Computed values

Crystal; Space group; Case; Method; sum of N atomic spin populations [electrons]; sum of O atomic spin populations [electrons]; sum of Sn atomic spin populations [electrons]; sum of Zn atomic spin populations [electrons]
rutile SnO2; P42/mnm; N on O's site next to Zn on Sn's site, charge 0, spin 1/2, about C1 symmetry; r2SCAN on HSE06 geometries; 0.67; 0.31; 0.00; 0.02